r²SCAN predicts that trigonal BaAl₂Si₂O₈ (P3̄m1, #164) has a Si–O nearest-neighbor distance of 1.59 Å, an Al–O nearest-neighbor distance of 1.71 Å and a Ba–O nearest-neighbor distance of 3.10 Å.

r²SCAN gives tetragonal intermetallic Mg₃NbPt₄ (P4/mmm, #123) a niobium 4d occupation number per atom of 4.2, an occupied Nb 4d band center relative to the Fermi level of -2.66 eV, a platinum 5d occupation number per atom of 9.2 and an occupied Pt 5d band center relative to the Fermi level of -3.57 eV.

r²SCAN gives BaPd6Ga4 (P-6m2) (remark: metallic, and in good metals electrons carry most of the heat) a K/G of 3.09, a v_l of 4.32 km s⁻¹, a transverse wave speed c_T of 2.05 km s⁻¹, a mean acoustic wave velocity of 2.31 km s⁻¹, a T_Debye of 266 K and a theoretical minimum κ_L of 0.70 W/m·K.

r2SCAN+U+rVV10 predicts that triclinic rubidium thallium cobalt bromide (RbTlCo₂Br₈) (P1̄, #2) has an E_form of -0.7 eV per atom.

r²SCAN predicts that Sc5AgGa4 (P4/mmm) has a gallium 4p occupation number per atom of 2.4 and an occupied Ga 4p band center relative to the Fermi level of -2.70 eV.

r2SCAN+U gives RbBa2PuI8 (P2/m) an energy above hull (E_hull) of 63 meV atom⁻¹ and a density of 4.25 g/cm³.

r2SCAN+U predicts that orthorhombic strontium calcium chromium fluoride (SrCa₂CrF₈) (Pmmm, #47) has a magnitude of C_Q(Ca) of 2.46 MHz, a highest nuclear quadrupole resonance frequency of calcium of 0.494 MHz, a V_zz(Cr) of -11.4 ×10²¹ V/m², a (V_xx − V_yy)/V_zz at the Cr site of 0.14, a magnitude of C_Q(Cr) of 41.3 MHz and a highest nuclear quadrupole resonance frequency of chromium of 20.7 MHz.

r2SCAN+U shifted to the HSE06 gap gives monoclinic Ca₃Cr₂Si₄O₁₄ (C2/c, #15) a refractive index n (λ → ∞) of 1.75, an ion-clamped dielectric constant of 3.05, a n(589 nm) of 1.77, a birefringence in the long-wavelength limit of 0.039, a Δn at 589 nm of 0.043 and an Abbe value of 53.

r2SCAN+U shifted to the HSE06 gap predicts that tetragonal cobalt gallium chromium oxide (CoGaCrO₄) (P4₁22, #91) has a refractive index at 589 nm (E ⊥ c) of 2.06 and a real part of the refractive index for E ∥ c at 589 nm of 2.07.

r2SCAN+U+rVV10 shifted to the HSE06 gap gives monoclinic potassium copper manganese chloride (K₂Cu₂MnCl₆) (C2/m, #12) a direct absorption onset at α = 1 μm⁻¹ of 3.88 eV, a computed offset of the absorption onset above the band gap of 0.25 eV, a direct absorption onset at α = 10 μm⁻¹ of 4.45 eV, an absorption coefficient at 589 nm from direct transitions of 0.00 per μm and a limiting efficiency of a 0.5-micrometre-thick solar cell based on the direct absorption spectrum of 0.2 %.

r2SCAN+rVV10 gives monoclinic sodium plutonium tin selenide (Na₂PuSn₃Se₆) (C2/m, #12) an E_form of -1.0 eV per atom.

r²SCAN predicts that rhombohedral NH₄Zr₂(PO₄)₃ (R3c, #161) has an avg. Bader vol. (N) of 15.1 Å3, an avg. Bader vol. (H) of 3.0 Å3, an avg. Bader vol. (Zr) of 10.0 Å3, an avg. Bader vol. (P) of 2.8 Å3 and an avg. Bader vol. (O) of 17.0 Å3.